Simulation summary

formula  space group  system  theory  remark  highest zone-center phonon frequency [cm⁻¹]
HfN  F-43m  -  DFT-PBEsol  without LO-TO splitting  524
SrHgPBr  Pmm2  +1% uniaxial deformation along [010]  PBE+D3(BJ)  without LO-TO splitting  332